r²SCAN run on Zr4Au3In [P4/mmm] finished: plasma frequency = 4.75 eV, rms Fermi velocity = 4.81 ×10⁵ m/s, resistivity times mean free path = 11.3 ×10⁻¹⁶ Ω m², lowest plasma frequency = 4.08 eV, highest plasma frequency = 5.05 eV, resistivity times mean free path along best axis = 10.1 ×10⁻¹⁶ Ω m²
r2SCAN+rVV10 run on K2MnZr2S6 [C2/m] finished: distance to the next valence band of its spin = 0.04 eV
r2SCAN+rVV10 run on La2S3 [P21/m] finished: energy above hull = 53 meV/atom, cohesive energy = 6.02 eV/atom, density = 4.59 g/cm³ [observed: La2S3 (hexagonal): density = 4.911 g/cm³ (284 K); La2S3 (phase not stated): cohesive energy = 6.04 eV per atom (heats of formation)]
r2SCAN+U run on FeScF6 [Fm-3m] finished: electron effective mass = 19.00 m_e
r2SCAN+rVV10 run on Cs2PdI2Br4 [I4/mmm] finished: electrons per atom (filled shells, Cs 5p) = 6.0, band centre from the valence band top (filled shells, Cs 5p) = -7.28 eV, electrons per atom (filled shells, Pd 4d) = 8.8, band centre from the valence band top (filled shells, Pd 4d) = -2.58 eV, electrons per atom (filled shells, I 5p) = 5.1, band centre from the valence band top (filled shells, I 5p) = -1.69 eV
r²SCAN run on NaPtCd2 [Fm-3m] finished: interband ε2 (3 eV) = 11, interband ε2 (5 eV) = 3.4
r2SCAN+rVV10 run on K5O2Br [Cmcm] finished: energy above hull = 69 meV/atom, cohesive energy = 2.81 eV/atom, density = 2.21 g/cm³
r2SCAN+rVV10 shifted to the HSE06 gap run on NaPb2BiBr8 [P2/m] finished: refractive index at 589 nm (at 35° from c) = 2.29, refractive index at 589 nm (along b) = 2.29, refractive index at 589 nm (at 35° from a) = 2.31
r²SCAN run on Er6Cu16Al7 [Fm-3m] finished: elastic constant (C11) = 187 GPa, elastic constant (C12) = 66.0 GPa, elastic constant (C44) = 63.3 GPa
r²SCAN run on K2CdPdF6 [Fm-3m] finished: nearest neighbours (Pd–F) = 2.15 Å, nearest neighbours (Cd–F) = 2.19 Å, nearest neighbours (K–F) = 3.07 Å
r2SCAN+rVV10 run on Ba6Sb3O2 [I4/mmm] finished: mean Bader charge (Ba) = 1.34 e, mean Bader charge (Sb) = -1.70 e, mean Bader charge (O) = -1.47 e
r2SCAN+rVV10 run on LiTlPaCl6 [P-31c] finished: electron effective mass = 38.00 m_e
r2SCAN+rVV10 run on PdGe3Te4 [Imm2] finished: plasma frequency = 4.27 eV, rms Fermi velocity = 7.85 ×10⁵ m/s, resistivity times mean free path = 22.1 ×10⁻¹⁶ Ω m², lowest plasma frequency = 3.62 eV, highest plasma frequency = 5.16 eV, resistivity times mean free path along best axis = 15.5 ×10⁻¹⁶ Ω m²
r2SCAN+rVV10 run on Sn(BF4)I [C2/m] finished: mean Bader basin volume (Sn) = 26.8 Å³, mean Bader basin volume (B) = 1.0 Å³, mean Bader basin volume (I) = 44.0 Å³, mean Bader basin volume (F) = 15.5 Å³
r2SCAN+rVV10 run on Cs2Pt3NpS6 [Fmmm] finished: volume = 25.8 Å³/atom
r2SCAN shifted to the HSE06 gap run on LaAu5S4 [P-1] finished: refractive index at long wavelengths = 2.96, electronic permittivity = 8.73, refractive index at 589 nm = 3.59, birefringence at long wavelengths = 0.169, birefringence at 589 nm = 0.757, onset of direct absorption at 1 per μm = 1.78 eV